First-principles data

* CoPt3O6 [Cmmm], at 4 GPa: HSE (remark: not the ground state) lattice parameter along the a axis 7.017 Å, unit-cell edge length b 9.849 Å, unit-cell edge length c 3.138 Å, calculated density 11.33 g/cm³, nearest-neighbor distance averaged over all atoms 1.994 Å, shortest center-to-vertex distance in the O coordination polyhedron 1.956 Å
* CsAgF2 [#166]: GGA-PBEsol (remark: doubtful) orientationally averaged effective hole mass (harmonic average) 4.537 m_e